DFT results

TaNb2Mn (Immm)
functional: DFT-r2SCAN
remark: without LO-TO splitting
highest-frequency Γ mode without LO–TO splitting: 276 cm⁻¹